DFT results

| Compound | Theory | Remark | Result |
|---|---|---|---|
| La₂Ni₃ contact on 4H-SiC(000-1) | r2SCAN | - | specific interfacial energy 0.94 J/m² |
| KTaₓNb₁₋ₓO₃ (x = 0.25)–PbHfO₃ heterointerface (substrate: PbHfO₃(001)) | a dielectric-dependent hybrid with spin–orbit coupling | this method failed a lab check: barrier for electrons | conduction-band edge of the second layer above that of the first layer 1.119 eV |